Calculated properties

r²SCAN+rVV10 run on amorphous SiO2 surface bearing 4.1 OH per square nanometre, etch step (*O)3SiF + HF(g) + HF(g) → (*O)2SiF2 + *OH + HF(g) (HF breaking the Si-O back bond, with a second HF as the proton's relay), initial Si site coordination: 1 F at 1.56 Å + 3 O at 1.61/1.62/1.63 Å, A_cell = 1.45 nm² (remark: one patch of a glass that a learned potential made; one site of one small amorphous model; the surface is metastable, as it has a lower form) finished: length of the Si–F bond formed in the reaction, in the product geometry = 1.58 Å, length of the O–H bond formed in the reaction, in the product geometry = 0.97 Å
r²SCAN+rVV10 run on Si(100)-(2×1) passivated with one H per dimer atom (two per dimer), etch step (*Ge)2(*SiH)SiF + HF(g) + H2O(g) → (*Ge)(*SiH)SiF2 + *GeH + H2O(g) (HF breaking the Si-Ge back bond, with H2O as the proton's relay; Ge in place of two of the site's Si neighbours), 1.18 nm² surface cell finished: length of the Si–F bond formed in the reaction, in the product geometry = 1.60 Å, length of the Ge–H bond formed in the reaction, in the product geometry = 1.54 Å
r²SCAN+rVV10 run on Si0.5Ge0.5(100) with coadsorbed OH (on every dimer Si) and H (on every dimer Ge) in an alternating-side pattern along the row, etch step (*Ge)(*GeH)(*Si)Si(OH) + HF(g) → (*Ge)(*GeH)(*Si)SiF + H2O(g) (HF replacing OH), central Si, starting bonds to O/Si/Ge/Ge = 1.66/2.36/2.40/2.47 Å, dissociation of the 1.66 Å bond, 1.22 nm² per cell (remark: one random arrangement of the alloy) finished: r(Si–F) (newly formed bond, product) = 1.62 Å
r²SCAN+rVV10 run on (0001) face of beta-Si3N4 carrying 6.0 OH and 6.0 NH groups per square nanometer, etch step (*N)2(*NH)Si(OH) + HF(g) + NH3(g) → (*N)2SiF(OH)···*NH2 + NH3(g) (HF adding across the Si-N back bond (to *NH), with NH3 as the proton's relay), 1.50 nm² surface cell (remark: the surface is metastable, as it has a lower form) finished: r(Si–F) (newly formed bond, product) = 1.70 Å, r(N–H) (newly formed bond, product) = 1.03 Å